Crystal, Symmetry, Functional, Result
CaYRh2, Fm-3m, DFT-r2SCAN, interband contribution to ε_2 at 3 eV 7.5; interband contribution to ε_2 at 5 eV 9.9
Mg7Al10, R-3m, DFT-r2SCAN, interband contribution to ε_2 at 0.5 eV 148; interband contribution to ε_2 at 0.75 eV 110; interband contribution to ε_2 at 1 eV 73; interband contribution to ε_2 at 1.25 eV 63; interband contribution to ε_2 at 1.5 eV 57; interband contribution to ε_2 at 2 eV 27
LaCuI, P-3m1, r2SCAN+rVV10, interband contribution to ε_2 at 3 eV 3.9; interband contribution to ε_2 at 5 eV 4.3
orthorhombic Y3Mg4Pd4, "Immm, #71", DFT-r2SCAN, interband contribution to ε_2 at 0.5 eV 106; interband contribution to ε_2 at 0.75 eV 66; interband contribution to ε_2 at 1 eV 41; interband contribution to ε_2 at 1.25 eV 28; interband contribution to ε_2 at 1.5 eV 23; interband contribution to ε_2 at 2 eV 11